First-principles data

Ta4WTe10 [#8], neutral Te monovacancy (site 10 of 10), calculated in a cell of 45 atoms
functional: r2SCAN+rVV10
density of states N(E) averaged over approximately EF ± 0.4 eV: 0.669 states/eV per atom